Computed values

| Crystal | Space group | Case | Method | Remark | γ_surf [J/m²] | measured |
|---|---|---|---|---|---|---|
| ZnPt6La2 | P-3m1 | (0001) face, 18.2 Å thin film | DFT-HSE06 | doubtful: it includes the strain energy of another functional's geometry | 0.77 | - |
| GaCuZr | F-43m | (110) face, 10.5 Å thin film | DFT-PBEsol | - | 2.11 | - |
| MoSiC2 | R3m | (11-20) face, 7.7 Å thin film | DFT-PBEsol | - | 2.08 | - |
| InGaNAs | R3m | (11-20) surface, 7.4 Å film | PET-OMat-S (machine-learned potential) | - | 0.21 | - |
| InCu8 | I4/mmm | (100) face, 7.8 Å thin film | DFT-PBEsol | - | 1.67 | - |
| Zn3Cu2Au3 | P-62m | (10-10) face, 6.0 Å thin film | DFT (LDA) | doubtful: it includes the strain energy of another functional's geometry | 1.75 | - |
| GaBaLiP2 | C2/m | (100) face, 16.2 Å thin film | DFT (LDA) | doubtful: it includes the strain energy of another functional's geometry | 1.00 | - |
| 4H-Ag | P63/mmc | (11-20) surface, 4.3 Å film | DFT-r2SCAN | - | 1.10 | Ag (Fm-3m): mean surface energy 1.14 J/m² |